Computed values

When a substitutional Y impurity at the Si site in beta-Si<sub>3</sub>N<sub>4</sub> (charge -2, spin 1/2, about Cs symmetry) is calculated with r2SCAN on HSE06 geometries (remark: this charge is never the stable one), the net spin on all the N atoms is 0.32 electrons, the net spin on all the Si atoms is 0.45 electrons and the net spin on all the Y atoms is 0.23 electrons.